Crystal & Symmetry & System & Method & Result \\
\hline
InCu & P6_3/mmc & under 5 GPa pressure & HSE06 & lowest optical phonon at the zone centre (negative if imaginary) 107.1 cm⁻¹ \\
SnPbGe2Si8 & P1 & - & TASK & hole mass (harmonic mean over directions) 0.160 m_e \\
Rb3LaBr6 & R-3 & - & LDA & volume 39.8 Å³/atom \\
HfAgCu & I4mm & - & SevenNet-l3i5 (machine-learned potential) & elastic constant C44 56.31 GPa; Poisson's ratio (Hill average) 0.390 \\